Calculated properties

[r2SCAN+rVV10] C₂H₈CdCl₃N (P2₁/c, #14): effective mass of holes in the b direction = 4.8 m_0, c-axis hole mass mh,c = 5.2 m_0
[r2SCAN+rVV10] VWSb (I4/mmm, #139): N(EF) including spin-orbit coupling = 0.40 per eV per atom
[r2SCAN] ScHfRu (Amm2, #38): ΔEf = -0.49 eV atom⁻¹
[r2SCAN] V₄MoSb₄ (I4/m, #87): N(EF) including spin-orbit coupling = 0.87 per eV per atom